{"formula": "Al2InGaTeSe3", "case": "sheet", "xc": "LDA", "remark": "doubtful", "valence band maximum below the vacuum level [eV]": 5.94}
{"formula": "Al2AsSb", "sg": "Cm", "case": "(010) surface, 13.2 Å film", "xc": "LDA", "DOS within ~0.2 eV of EF [states/eV per atom]": 0.427}
{"formula": "yttrium nickel borocarbide(100) slab", "sg": "I4/mmm", "case": "5.3 Å thin film", "xc": "PBE", "remark": "doubtful: it includes the strain energy of another functional's geometry", "specific surface energy [J m-2]": 2.36}
{"formula": "ordered Sc₀.₅In₀.₅N", "sg": "P2/m", "xc": "PBEsol", "ε(0)": 45.5}
{"formula": "ZrSn₃AsTe₇", "sg": "R3̄m", "case": "middle impurity pair", "xc": "PBE", "DOS within ~0.4 eV of EF [states/eV per atom]": 0.574}
{"formula": "copper chromium diselenide(112̄0) slab", "sg": "R3m", "case": "5.5 Å thin film", "xc": "vdW-DF2", "total magnetic moment per atom [Bohr magnetons per atom]": 0.75}
{"formula": "ordered Hf₀.₅Zr₀.₅O₂", "sg": "Pc", "xc": "PBEsol", "avg. distance from Hf to its 7 NNs [Å]": 2.133, "avg. distance from Zr to its 7 NNs [Å]": 2.150}
{"formula": "chalcopyrite copper thiogallate(110) slab", "sg": "I4̄2d", "case": "7.5 Å thin film", "xc": "r²SCAN", "average distance from each atom to its closest neighbor [Å]": 2.231, "geometric slab thickness excluding atomic radii [Å]": 6.296}
{"formula": "Zr₃Co₂Ni₂Si₅", "sg": "Pmm2", "case": "point defect Mn_Co (next to 6 Si and 2 Zr), 25% Mn substitution", "xc": "PBE", "lattice parameter a [Å]": 4.065, "b [Å]": 4.030, "lattice parameter c [Å]": 11.57, "avg. dopant–NN distance (8 neighbors) [Å]": 2.538, "per-atom volume change ΔV/V0 [%]": 0.300}
{"formula": "GaAlAsSb", "sg": "Cm", "xc": "PBE", "cell volume per atom [Å³ per atom]": 26.7}
{"formula": "ordered Na₀.₂₅Li₀.₇₅F", "sg": "Pm3̄m", "xc": "PBE", "cell volume per atom [Å³ per atom]": 9.8}
{"formula": "Lu2Pd2In", "sg": "P4/mbm", "case": "(100) surface, 7.5 Å film", "xc": "PBEsol", "average distance from each atom to its closest neighbor [Å]": 2.786, "geometric slab thickness excluding atomic radii [Å]": 6.064, "minimum distance between any two atoms [Å]": 2.726}
{"formula": "GaAlNAs", "sg": "P3m1", "case": "point defect Sn_Ga, 1-in-9 replacement", "xc": "r²SCAN", "DOS within ~0.4 eV of EF [states/eV per atom]": 0.141}
{"formula": "Nb4C3Si", "sg": "P63/mmc", "xc": "vdW-DF2", "remark": "doubtful", "DOS within ~0.4 eV of EF [states/eV per atom]": 0.409}
{"formula": "zincblende gallium monophosphide", "sg": "F4̄3m", "xc": "AM05", "frequency of the highest optical mode at Γ in the computed cell [cm⁻¹]": 359.0}
{"formula": "Pb3S2Se", "sg": "I4/mmm", "xc": "PBEsol", "Hill shear modulus [GPa]": 31.89, "VRH-averaged elastic modulus E [GPa]": 80.92, "elastic modulus C11 [GPa]": 99.34, "elastic modulus C12 [GPa]": 61.13, "elastic modulus C13 [GPa]": 14.45}